DFT results

r²SCAN+U shifted to the HSE06 gap gives NaCrV2O7 (space group C2, monoclinic) a lowest photon energy with direct absorption coefficient α_dir ≥ 1 μm⁻¹ of 3.66 eV, a calculated optical absorption onset relative to E_g of 0.13 eV, a lowest photon energy with direct absorption coefficient α_dir ≥ 10 μm⁻¹ of 3.91 eV, a 589 nm absorption coefficient due to k-conserving transitions of 0.00 per μm and an ideal solar cell efficiency η (thickness L = 0.5 μm, direct absorption) of 0.8 %.